Computed values

- PtLa₈As₃Te₄ (R3̄m), neutral arsenic vacancy defect, 32-atom cell, μi = μi(pure element): TM (remark: doubtful: it includes the strain energy of another functional's geometry) E_f 4.08 eV
- Zn₃CoMg₂ (R3̄m), neutral magnesium vacancy defect, 24-atom cell, μi = μi(pure element): PBEsol E_f 1.86 eV
- NiPt₃La₄ (Pmm2), neutral lanthanum vacancy defect (next to 1 Ni and 6 Pt), 32-atom cell, μi = μi(pure element): r2SCAN+rVV10 (remark: doubtful) E_f 3.28 eV
- Ti₂HfMgO₇ (C2), neutral titanium self-interstitial, 33-atom cell, μi = μi(pure element): r2SCAN+rVV10 (remark: doubtful: it includes the strain energy of another functional's geometry) E_f 1.04 eV
- RbCsHCl (R3m), neutral hydrogen vacancy defect, 28-atom cell, μi = μi(pure element): PBEsol E_f 0.83 eV
- Pd₃CrTi₄ (P4/mmm), neutral palladium vacancy defect (13-fold site), 32-atom cell, μi = μi(pure element): SevenNet-0 (machine-learned potential) E_f 2.18 eV
- FrCuCl3 (C2/c), neutral Cl vacancy (5-fold site), 30-atom cell, from the pure elements: r2SCAN+D3(BJ) E_f 1.43 eV
- YLaBa₂Se₄ (P2/m), neutral antisite yttrium on the barium sublattice (site 2 of 2), 32-atom cell, μi = μi(pure element): r2SCAN E_f 1.07 eV
- Ta₂ZrN₄ (Cmcm), neutral antisite tantalum on the zirconium sublattice, 42-atom cell, μi = μi(pure element): r2SCAN+SOC (remark: doubtful: it includes the strain energy of another functional's geometry) E_f 1.88 eV
- MoNbTa₂S₈ (Pmm2), neutral sulfur vacancy defect (next to 2 Nb and 1 Ta), 24-atom cell, μi = μi(pure element): HSE06+D3(BJ) (remark: doubtful: it includes the strain energy of another functional's geometry) E_f 2.98 eV
- Ca3Zn (Cmcm), neutral B interstitial, 24-atom cell, Ca-rich: r2SCAN+D3(BJ) (remark: doubtful) E_f 0.87 eV
- Mg₃S₂Se (Cc), neutral magnesium vacancy defect (site 3 of 3), 48-atom cell, μi = μi(pure element): HSE06 E_f 6.15 eV
- Ba4BiI5 (Immm), neutral I vacancy (4-fold site), 30-atom cell, from the pure elements: SevenNet-0+D3(BJ) (machine-learned potential) E_f 3.23 eV
- YIrZn (P31m), neutral Y-on-Ir antisite (next to 3 Y and 6 Zn), 27-atom cell, from the pure elements: PET-OMat-S (machine-learned potential) E_f 2.87 eV
- In3Ga4AlSb8 (Pm), neutral Ga-on-In antisite (site 2 of 3), 32-atom cell, from the pure elements: PBEsol E_f -0.11 eV
- Zr2TiGeO8 (C222), neutral Ti interstitial, 48-atom cell, from the pure elements: mBEEF (remark: doubtful: it includes the strain energy of another functional's geometry) E_f 0.95 eV